formula & space group & case & expt. & method & remark & result \\
\hline
Ca$_2$FeIr$_5$B$_2$ & P4/mbm & - & - & r²SCAN & - & max. atomic moment 3.38 μ_B; net magnetization 0.32 T; magnitude of the spin polarisation of the Fermi-level density of states 16 %; min(E$_{non}$-FM) − E$_{FM}$ 9.8 meV per magnetic atom \\
Ca$_2$Pd$_2$Sb & P4/mbm & - & - & r²SCAN & - & shear modulus G 21 GPa; E 57 GPa \\
ZrTiMnAl$_3$ & P6$_3$mc & - & - & r²SCAN & - & max. atomic moment 3.33 μ_B; net magnetization 0.00 T; magnitude of the spin polarisation of the Fermi-level density of states 0.00 %; min(E$_{non}$-FM) − E$_{FM}$ -134 meV per magnetic atom \\
Ti2CuAg & P4/nmm & (100) surface, slab: large & - & r²SCAN & - & adsorption energy E$_{ads}$ of F at the r2SCAN level -3.09 eV \\
pyrochlore Hg$_2$Ta$_2$O$_7$ & - & (311) facet & - & r²SCAN & - & γ$_{surf}$ 1.31 J m-2 \\
B-niobia & - & (111) facet & Nb2O5 (phase not stated): ionisation energy 7.79 eV & r²SCAN & - & E$_{vac}$ − E$_{VBM}$ 7.66 eV \\
K4Hg2PoSe & I41/amd & - & - & HSE06 & - & calculated E$_g$^dir 2.10 eV; calculated E$_g$ (with SOC) 1.61 eV \\
Cs2Th2As3 & R-3m & - & - & rev-vdW-DF2 & - & interlayer slip barrier per unit area 0.03 meV Å⁻²; sliding energy barrier (higher value if there are two interlayer gaps) 0.03 meV Å⁻² \\
LaLuTeO$_6$ & P2$_1$2$_1$2$_1$ & - & - & r²SCAN & - & volume per atom 14.0 Å³ per atom \\
Sc$_5$Ir$_2$O$_{12}$ & C2/m & - & - & r²SCAN & the magnetic order is undecided & max. atomic moment 0.69 μ_B; net magnetization 0.16 T; magnitude of the spin polarisation of the Fermi-level density of states 100 %; min(E$_{non}$-FM) − E$_{FM}$ 0.0 meV per magnetic atom \\
Al$_9$O$_{14}$ & C2/m & - & - & r²SCAN & - & shear modulus G 103 GPa; E 262 GPa \\
Sc$_{24}$GeTe$_{11}$S$_{24}$ & Pmmm & - & - & LAK & - & formation energy from the elements -1.80 eV per atom \\